Simulation summary

* L12 Cu3Al (space group Pm-3m): r2SCAN E_form -0.2 eV/atom; vs expt.: Cu3Al (phase not stated): formation enthalpy -16.8 kcal/mol (298 K)
* gray As (space group R-3m), -3% uniaxial strain along [11-20], other dimensions held: LDA (remark: without LO-TO splitting) highest optical phonon frequency at Γ 230 cm-1; vs expt.: unstrained As (A7, R-3m): highest zone-centre phonon 257 cm⁻¹ (A1g mode, approximate, Raman spectroscopy)